Computed values

[DFT (LDA)] GaInSc2O6 (R3) (remark: doubtful: it includes the strain energy of another functional's geometry): ΔE_mix vs. R32 ScInO3 and R32 ScGaO3 = -2.498 meV per atom